* Ca$_{3}$AgIn$_{2}$ (P4/mmm), (110)-oriented surface, 5.2 Å thick layer: PBEsol work function 3.0 eV
* NbIr$_{2}$ (I4$_{1}$/amd), (001)-oriented surface, 12.0 Å thick layer: r2SCAN work function 5.0 eV
* ZrTiSi (P4/nmm), (100)-oriented surface, 9.4 Å thick layer: WC work function 3.3 eV
* TaWC$_{2}$ (P$\bar{6}$m2), (11$\bar{2}$0)-oriented surface, 7.4 Å thick layer: SOGGA work function 4.4 eV